orthorhombic W$_2$B$_2$C in No. 44 | AM05 (remark: doubtful: it includes the strain energy of another functional's geometry) | alloy formation enthalpy from the Imm2 parent compounds W$_2$B$_3$ and W$_2$C$_3$ 206.5 meV/atom